r2SCAN meta-GGA run on Nb₂Fe₅AlB₂ (P4/mbm) finished: Bader partial charge averaged over Nb sites = 1.26 e, Bader partial charge averaged over Fe sites = -0.58 e, Bader partial charge averaged over Al sites = 1.83 e, Bader partial charge averaged over B sites = -0.73 e
r2SCAN meta-GGA run on YScNiCu (F4̄3m) finished: Bader partial charge averaged over Y sites = 1.51 e, Bader partial charge averaged over Sc sites = 1.46 e, Bader partial charge averaged over Ni sites = -1.62 e, Bader partial charge averaged over Cu sites = -1.36 e
r2SCAN meta-GGA run on SrSnV2O8 (P-3m1) finished: Bader partial charge averaged over Sr sites = 1.71 e, Bader partial charge averaged over Sn sites = 2.70 e, Bader partial charge averaged over V sites = 2.28 e, Bader partial charge averaged over O sites = -1.12 e
r2SCAN meta-GGA run on SrYPd₁₀ (Pmmm) finished: Bader partial charge averaged over Sr sites = 1.44 e, Bader partial charge averaged over Y sites = 1.91 e, Bader partial charge averaged over Pd sites = -0.33 e
r2SCAN meta-GGA run on Sr2Pt3Zn4In (P-4m2) finished: Bader partial charge averaged over Sr sites = 1.42 e, Bader partial charge averaged over Pt sites = -1.28 e, Bader partial charge averaged over Zn sites = 0.20 e, Bader partial charge averaged over In sites = 0.20 e
r2SCAN+U run on LiSr₂PuO₆ (P2₁/c) finished: Bader partial charge averaged over Li sites = 0.91 e, Bader partial charge averaged over Sr sites = 1.64 e, Bader partial charge averaged over Pu sites = 2.66 e, Bader partial charge averaged over O sites = -1.14 e
r2SCAN meta-GGA run on MgAl₂ (P6₃/mmc) finished: Bader partial charge averaged over Mg sites = 1.53 e, Bader partial charge averaged over Al sites = -0.77 e
r2SCAN+rVV10 run on C₁₄H₁₂Br₂CoO₆ (C2/c) finished: Bader partial charge averaged over Co sites = 1.46 e, Bader partial charge averaged over H sites = 0.26 e, Bader partial charge averaged over C sites = 0.21 e, Bader partial charge averaged over O sites = -1.23 e, Bader partial charge averaged over Br sites = -0.09 e
r2SCAN meta-GGA run on BaSrBiSbO₆ (P1̄) finished: Bader partial charge averaged over Ba sites = 1.58 e, Bader partial charge averaged over Sr sites = 1.64 e, Bader partial charge averaged over Bi sites = 1.97 e, Bader partial charge averaged over Sb sites = 3.00 e, Bader partial charge averaged over O sites = -1.37 e
r2SCAN+U+rVV10 run on CuN4O10 (P21/m) finished: Bader partial charge averaged over Cu sites = 1.32 e, Bader partial charge averaged over N sites = 0.91 e, Bader partial charge averaged over O sites = -0.50 e
r2SCAN meta-GGA run on Ba₈Sn₂Ge (C2/m) finished: Bader partial charge averaged over Ba sites = 0.86 e, Bader partial charge averaged over Sn sites = -2.27 e, Bader partial charge averaged over Ge sites = -2.35 e
r2SCAN meta-GGA run on Sc₅TiAu₄ (P4/mmm) finished: Bader partial charge averaged over Sc sites = 1.53 e, Bader partial charge averaged over Ti sites = -0.79 e, Bader partial charge averaged over Au sites = -1.72 e
r2SCAN+rVV10 run on Cs₃TlNp₃Se₈ (R3̄m) finished: Bader partial charge averaged over Cs sites = 0.80 e, Bader partial charge averaged over Tl sites = 0.63 e, Bader partial charge averaged over Np sites = 1.87 e, Bader partial charge averaged over Se sites = -1.08 e
r2SCAN meta-GGA run on LaRhPO (P4/nmm) finished: Bader partial charge averaged over La sites = 2.01 e, Bader partial charge averaged over Rh sites = -0.21 e, Bader partial charge averaged over P sites = -0.45 e, Bader partial charge averaged over O sites = -1.34 e
r2SCAN meta-GGA run on Ni3V2Se8 (Pbam) finished: Bader partial charge averaged over Ni sites = 0.37 e, Bader partial charge averaged over V sites = 1.40 e, Bader partial charge averaged over Se sites = -0.49 e
r2SCAN meta-GGA run on BaMg₂Zn₂Ge₂ (R3̄m) finished: Bader partial charge averaged over Ba sites = 1.22 e, Bader partial charge averaged over Mg sites = 1.55 e, Bader partial charge averaged over Zn sites = -0.58 e, Bader partial charge averaged over Ge sites = -1.57 e
r2SCAN meta-GGA run on LiRa₂ReO₆ (Fm3̄m) finished: Bader partial charge averaged over Li sites = 0.92 e, Bader partial charge averaged over Ra sites = 1.67 e, Bader partial charge averaged over Re sites = 3.05 e, Bader partial charge averaged over O sites = -1.22 e
r2SCAN meta-GGA run on ScTi5C6 (C2/m) finished: Bader partial charge averaged over Sc sites = 1.69 e, Bader partial charge averaged over Ti sites = 1.79 e, Bader partial charge averaged over C sites = -1.77 e
r2SCAN+rVV10 run on C13H12Br2N2Zn (P-1) finished: Bader partial charge averaged over N sites = -1.35 e, Bader partial charge averaged over H sites = 0.08 e, Bader partial charge averaged over Zn sites = 1.11 e, Bader partial charge averaged over C sites = 0.15 e, Bader partial charge averaged over Br sites = -0.62 e
r2SCAN meta-GGA run on A15 V₃Au (Pm3̄n) finished: Bader partial charge averaged over V sites = 0.68 e, Bader partial charge averaged over Au sites = -2.04 e
r2SCAN meta-GGA run on Y₃MoB₇ (Cmcm) finished: Bader partial charge averaged over Y sites = 1.65 e, Bader partial charge averaged over Mo sites = 0.77 e, Bader partial charge averaged over B sites = -0.82 e
r2SCAN meta-GGA run on CsYbP₂O₇ (P2₁/c) finished: Bader partial charge averaged over Cs sites = 0.91 e, Bader partial charge averaged over Yb sites = 2.30 e, Bader partial charge averaged over P sites = 3.88 e, Bader partial charge averaged over O sites = -1.57 e
r2SCAN meta-GGA run on LiOsF6 (R-3) finished: Bader partial charge averaged over Li sites = 0.93 e, Bader partial charge averaged over Os sites = 2.79 e, Bader partial charge averaged over F sites = -0.62 e
r2SCAN meta-GGA run on LaCr2Al20 (Fd-3m) finished: Bader partial charge averaged over La sites = 1.06 e, Bader partial charge averaged over Cr sites = -1.40 e, Bader partial charge averaged over Al sites = 0.09 e
r2SCAN meta-GGA run on Ba₂H₃I (P3̄m1) finished: Bader partial charge averaged over Ba sites = 1.45 e, Bader partial charge averaged over H sites = -0.71 e, Bader partial charge averaged over I sites = -0.77 e
r2SCAN meta-GGA run on BaPd4Si4 (I4/m) finished: Bader partial charge averaged over Ba sites = 1.35 e, Bader partial charge averaged over Pd sites = -0.89 e, Bader partial charge averaged over Si sites = 0.56 e
r2SCAN meta-GGA run on Ti4ZnBi (Cmmm) finished: Bader partial charge averaged over Ti sites = 0.55 e, Bader partial charge averaged over Zn sites = -0.92 e, Bader partial charge averaged over Bi sites = -1.29 e
r2SCAN+rVV10 run on LaMgAuTe₃ (P2₁/m) finished: Bader partial charge averaged over La sites = 1.71 e, Bader partial charge averaged over Mg sites = 1.65 e, Bader partial charge averaged over Au sites = -0.35 e, Bader partial charge averaged over Te sites = -1.00 e
r2SCAN meta-GGA run on HfFe₂Al₅ (I4/mmm) finished: Bader partial charge averaged over Hf sites = 0.63 e, Bader partial charge averaged over Fe sites = -1.23 e, Bader partial charge averaged over Al sites = 0.37 e
r2SCAN meta-GGA run on LiTl(CO₃)₂ (R3̄) finished: Bader partial charge averaged over Li sites = 0.92 e, Bader partial charge averaged over Tl sites = 1.75 e, Bader partial charge averaged over C sites = 2.37 e, Bader partial charge averaged over O sites = -1.24 e
r2SCAN meta-GGA run on Bi₄O₇ (P1̄) finished: Bader partial charge averaged over Bi sites = 2.13 e, Bader partial charge averaged over O sites = -1.22 e
r2SCAN+rVV10 run on HgI₂Br₈ (C2/m) finished: Bader partial charge averaged over Hg sites = 0.67 e, Bader partial charge averaged over I sites = 0.35 e, Bader partial charge averaged over Br sites = -0.17 e